Computed values

MnFeCo₄Ga₂ (R3m, #160) by DFT-PBEsol → electronic DOS in a window of about ±0.4 eV centered on the Fermi energy 0.568 states/eV per atom, spin polarization around the Fermi energy 28.24 %, largest single-site spin moment (m_max) 2.787 μB
Ir₂Rh₃Pt₂ (C2/m, #12) by PET-OMat-S (machine-learned potential) → mean atomic volume 14.6 Å3/atom
Fe3Ni5 (R-3m), -0.8% biaxial strain in the (0001) plane by MEAM (force field) → ΔE vs. the undeformed cell 1.688 meV atom⁻¹, average in-plane stress (tensile positive) -3.053 GPa
ZrTa₂Fe₃ (P4/mmm, #123) by PET-OMat-S (machine-learned potential) (remark: without LO-TO splitting) → highest phonon wavenumber at q = 0 (without LO–TO splitting) 227 cm^-1